First-principles data

At the optPBE-vdW level, the (101̄1) facet of Fe₇Ta₆ [R3̄m] (12.3 Å thick) (remark: doubtful: it includes the strain energy of another functional's geometry) shows a surface energy per unit area of 3.17 J m-2.
At the r2SCAN meta-GGA level, the (100) facet of ordered Mg₀.₂Zn₀.₈Se [I4̄] (13.5 Å thick) shows a surface energy per unit area of 0.80 J m-2.
According to HISS, the (010) facet of SbGaS₂Te [Cc] (9.3 Å thick) (remark: doubtful: it includes the strain energy of another functional's geometry) has a surface energy per unit area of 0.05 J m-2.
At the DFT-LDA level, the (001) facet of NiCa₂ [Cmcm] (9.9 Å thick) (remark: doubtful: it includes the strain energy of another functional's geometry) shows a surface energy per unit area of 0.79 J m-2.